crystal  functional  log10 of the backward rate constant in s⁻¹ (300 °C, per site at unit coverages)  log10 of the reaction probability per collision from the gas (300 °C)
the reaction cyclo[CH2CH2CH2CH2CHCH]* → cyclo[CH2CH2CH2CHCHCH]* + H* on N/Ti-terminated TiN(100)  harmonic transition-state theory on RPBE//rev-vdW-DF2  6.9  -19.9